formula	case	functional	remark	result
bare monoclinic HfO2(001)	ordered monolayer of the thiol C10H5F17S (R-SH → RS* + H*, R = 1H,1H,2H,2H-perfluorodecyl, H* on a surface anion)	optB88-vdW on rev-vdW-DF2 geometries	not checked against measurements; a small difference, which magnifies errors	differential reaction energy per molecule from 1.90 to 2.53 molecules/nm² (negative = favorable) -2.3 eV; differential reaction energy per molecule from 2.53 to 3.79 molecules/nm² (negative = favorable) -2.7 eV
bare TiN(100)	ordered monolayer of the phosphonic acid C6H7O3P (R-PO(OH)2 → RPO3* + H2, R = phenyl)	r2SCAN+rVV10 on rev-vdW-DF2 geometries	not checked against measurements; a small difference, which magnifies errors	differential reaction energy per molecule from 3.20 to 3.74 molecules/nm² (negative = favorable) -1.2 eV; differential reaction energy per molecule from 3.74 to 4.48 molecules/nm² (negative = favorable) -3.2 eV
clean Cu2O(111) surface	ordered monolayer of the phosphonic acid C12H11O3P (R-PO(OH)2 → RPO3H* + H*, R = biphenyl-4-yl, H* on a surface anion)	optB88-vdW on rev-vdW-DF2 geometries	not checked against measurements; a non-stoichiometric surface may be more stable; a small difference, which magnifies errors; at one density or more, not every molecule is bonded to the surface; at one density or more, protons moved, so the layer isn't quite the equation's product; at one density or more, includes a rearrangement of the surface	differential reaction energy per molecule from 3.23 to 4.84 molecules/nm² (negative = favorable) -2.4 eV
unmodified copper (111)	ordered monolayer of the carboxylic acid C13H23F3O2 (R-COOH → RCOO* + ½ H2, R = 12,12,12-trifluorododecyl)	r2SCAN+rVV10 on rev-vdW-DF2 geometries	not checked against measurements; a small difference, which magnifies errors	differential reaction energy per molecule from 3.04 to 3.64 molecules/nm² (negative = favorable) -1.9 eV; differential reaction energy per molecule from 3.64 to 4.55 molecules/nm² (negative = favorable) -2.1 eV
clean TiO2 anatase (101)	ordered monolayer of the sulfonic acid C4H10O3S (R-SO3H → RSO3* + H*, R = butyl, H* on a surface anion)	BEEF-vdW on rev-vdW-DF2 geometries	not checked against measurements; a small difference, which magnifies errors	differential reaction energy per molecule from 2.58 to 3.45 molecules/nm² (negative = favorable) -1.8 eV; differential reaction energy per molecule from 3.45 to 5.17 molecules/nm² (negative = favorable) -0.2 eV
bare Mo(110)	ordered monolayer of the sulfonic acid C12H26O3S (R-SO3H → RSO3* + ½ H2, R = dodecyl)	BEEF-vdW on rev-vdW-DF2 geometries	not checked against measurements; a small difference, which magnifies errors	differential reaction energy per molecule from 3.58 to 4.09 molecules/nm² (negative = favorable) -3.5 eV; differential reaction energy per molecule from 4.09 to 4.77 molecules/nm² (negative = favorable) -2.5 eV
amorphous Al2O3 with 7.2 OH/nm²	inhibitor layer of methoxytrimethylsilane (bound by SiMe3(OMe) + H* → SiC3H9* + CH4O), supercell area of 1.11 nm²	rev-vdW-DF2//r2SCAN+rVV10	r2SCAN+rVV10 missed its lab check on layers' densities and losses; one patch of a glass that a learned potential made; sensitive to the site; the slab has a lower form; this layer may not form	differential adsorption reaction energy per molecule, 0 → 0.9 molecules/nm² (negative = exothermic) -0.46 eV; differential adsorption reaction energy per molecule, 0.9 → 1.8 molecules/nm² (negative = exothermic) -0.49 eV; differential adsorption reaction energy per molecule, 1.8 → 2.7 molecules/nm² (negative = exothermic) -0.33 eV; differential adsorption reaction energy per molecule, 2.7 → 3.6 molecules/nm² (negative = exothermic) 0.36 eV
OH/NH-terminated β-Si3N4(0001) (6.0 and 6.0 nm⁻², respectively)	ordered monolayer of the silanetriol C12H12O3Si (O-H* + R-Si(OH)3 → O-Si(OH)2R* + H2O, R = biphenyl-4-yl)	optB88-vdW on rev-vdW-DF2 geometries	not checked against measurements; the silanes aren't cross-linked; a small difference, which magnifies errors	differential reaction energy per molecule from 2.00 to 4.00 molecules/nm² (negative = favorable) -1.0 eV
unmodified tungsten (110)	ordered monolayer of the amine C10H6F17N (R-NH2 → RNH2*, R = 1H,1H,2H,2H-perfluorodecyl)	r2SCAN+rVV10 on rev-vdW-DF2 geometries	not checked against measurements; a small difference, which magnifies errors	differential reaction energy per molecule from 2.36 to 2.83 molecules/nm² (negative = favorable) -2.5 eV; differential reaction energy per molecule from 2.83 to 3.54 molecules/nm² (negative = favorable) -1.4 eV
unmodified ruthenium (0001)	ordered monolayer of the phosphonic acid C11H25O3P (R-PO(OH)2 → RPO3H* + ½ H2, R = undecyl)	optB88-vdW on rev-vdW-DF2 geometries	not checked against measurements; a small difference, which magnifies errors	differential reaction energy per molecule from 3.17 to 3.97 molecules/nm² (negative = favorable) -3.8 eV; differential reaction energy per molecule from 3.97 to 4.54 molecules/nm² (negative = favorable) -3.8 eV
α-SiO2(0001) (quartz) bearing 9.7 geminal Si-OH groups per nm²	ordered monolayer of the silanetriol C10H7F17O3Si (O-H* + R-Si(OH)3 → O-Si(OH)2R* + H2O, R = 1H,1H,2H,2H-perfluorodecyl)	optB88-vdW on rev-vdW-DF2 geometries	not checked against measurements; the silanes aren't cross-linked; a small difference, which magnifies errors	differential reaction energy per molecule from 2.44 to 3.25 molecules/nm² (negative = favorable) -0.8 eV
unmodified tantalum (110)	ordered monolayer of the carboxylic acid C13H26O2 (R-COOH → RCOO* + ½ H2, R = dodecyl)	BEEF-vdW on rev-vdW-DF2 geometries	not checked against measurements; a small difference, which magnifies errors; at one density or more, a carboxylate has bent over, and binds through its carbon too	differential reaction energy per molecule from 3.72 to 4.35 molecules/nm² (negative = favorable) -3.6 eV; differential reaction energy per molecule from 4.35 to 5.21 molecules/nm² (negative = favorable) 1.2 eV
hydroxylated monoclinic ZrO2(-111), with 4.5 bridging OH per nm²	inhibitor layer of butanal (bound by butanal + H* → C4H9O*), 1.33 nm² cell	r2SCAN+rVV10	this method missed its lab check on layers' densities and losses	differential adsorption reaction energy per molecule, 0 → 0.8 molecules/nm² (negative = exothermic) -1.51 eV; differential adsorption reaction energy per molecule, 0.8 → 1.5 molecules/nm² (negative = exothermic) -1.50 eV; differential adsorption reaction energy per molecule, 1.5 → 2.3 molecules/nm² (negative = exothermic) -1.51 eV; differential adsorption reaction energy per molecule, 2.3 → 3 molecules/nm² (negative = exothermic) -1.36 eV; differential adsorption reaction energy per molecule, 3 → 3.8 molecules/nm² (negative = exothermic) -0.66 eV